Calculated properties

Q: What does DD-PBE0 on HSE06 geometries give for the Hf_Ge–V_Ge center in hexagonal GeO₂ (charge -1, spin 1/2, about C1 symmetry, nucleus: Ge with 4 O at 1.70 to 1.78 Å, 4.01 Å from the atom with the most spin)?
A: The nuclear quadrupole coupling constant C_Q of ⁷³Ge is 44.9 MHz and the spin-up minus spin-down electron count in the atom's Voronoi cell is 0.001 electrons.